Computed values

At the HSE06 level, BaSr4N2S2 in C2/m shows a volume of 26.0 Å³ per atom.